First-principles data

Within HSE, a sheet of Cu2Bi2Al2S3Cl8 (space group P63/m) (2 layers) is found to have an electron affinity of 4.72 eV.
The (100) surface of ZrO2 (space group Pca21) (5.3 Å film) was studied in rSCAN (remark: doubtful: a label or description may not fit the structure that was computed), where its ionization potential equals 7.72 eV.
Cu2CaO2 (space group I41/amd) was studied in HSE, where its theoretical widest gap near the Fermi level equals 2.891 eV and its theoretical gap between filled and empty levels equals 2.891 eV.
Within GGA-PBEsol, In3AsSb2 (space group P-3m1) is found to have a lattice constant a of 4.122 Å, a lattice constant c of 10.54 Å, a density of 7.097 g/cm³, a mean distance to the nearest neighbour of 2.916 Å and a shortest distance between two atoms of 2.840 Å.
Ru2CoCuAl2 (space group Cmmm) was studied in GGA-PBE, where its lattice constant a equals 4.101 Å, its lattice constant b equals 12.46 Å, its lattice constant c equals 3.030 Å, its density equals 8.118 g/cm³, its mean distance to the nearest neighbour equals 2.535 Å and its shortest distance between two atoms equals 2.533 Å.
Within GGA-PBEsol, the ordered AlP0.5As0.5(100) surface (space group Pmn2_1) (5.9 Å thick layer) is found to have a mean distance to the nearest neighbour of 2.373 Å, a distance between the film's outermost nuclei of 4.489 Å and a shortest distance between two atoms of 2.330 Å.
Within GGA-PBEsol, the (100) surface of TiNbO4 (space group I-4m2) (5.9 Å film) is found to have a work function of 3.49 eV.
Within SevenNet-l3i5 (machine-learned potential), a two-dimensional crystal of Mo4TeSeS6 is found to have a formation energy of -0.77 eV per atom.
The (11-20) surface of Ga2AlAs3 (space group P3m1) (10.2 Å film) was studied in HSE06@PBE, where its ionization potential equals 5.46 eV.
Within GGA-PBEsol, a neutral Si vacancy in TiSi (space group Cmmm) (32-atom cell) is found to have a density of states within about 0.4 eV of the Fermi level of 0.672 states/eV per atom.
A neutral vacant selenium site (next to 3 Cd and 1 Hg) in ordered Cd0.5Hg0.5Se (space group P3m1) (36-atom supercell, referenced to the pure elements) was studied in PBE+D4 (remark: doubtful: it includes the strain energy of another functional's geometry), where its formation energy equals 1.93 eV.
the Na4ZnCdS4(001) surface (space group I222) (10.9 Å thick layer) was studied in LDA, where its ionization potential equals 4.95 eV.